First-principles data

Ba8Cu3Au3Zn2 (space group Fmm2, orthorhombic), Fmm2 site ordering, fraction of unlike pairs = 100%; r2SCAN+SOC; DOS near EF (about ±0.4 eV) 0.749 states/eV per atom
Cr2FeNi3 (space group P4/mmm, tetragonal); DFT (PBEsol); G_VRH 117.0 GPa; polycrystalline Young's modulus (Hill) 302.7 GPa; stiffness matrix element C11 486.2 GPa; stiffness matrix element C12 52.75 GPa; stiffness matrix element C13 185.6 GPa; stiffness matrix element C33 376.1 GPa
HfAu4Hg (space group C2/m, monoclinic); DFT-LDA; DOS near EF (about ±0.2 eV) 0.334 states/eV per atom
CS2 (space group P42/mnm, tetragonal); rev-vdW-DF2; stiffness matrix element C33 8.95 GPa; stiffness matrix element C44 3.33 GPa; VRH Poisson's ratio 0.356